- alpha-Al2O3 [R-3c, rhombohedral], V_O–Ca_Al center, lowest-energy configuration for each charge state: r2SCAN (remark: the supercell may bias an open shell's anisotropy; not checked against measurements) formation energy sensitivity to equibiaxial tensile strain in the (001) plane for the defect with charge 0, ∂E_form/∂ε -279 meV/%, strain derivative of the defect formation energy for uniaxial stress along [100] (tensile strain positive), charge state 0, minimum over defect orientations -117 meV/%, highest slope of formation energy vs. tensile strain among defect orientations, uniaxial stress along [100], charge 0 -72 meV/%